compound	symmetry	method	electric field gradient V_zz at Ag [×10²¹ V/m²]	EFG asymmetry (Ag)
Ba3AgGa4 intermetallic	Pmmn	r2SCAN	-13.7	0.51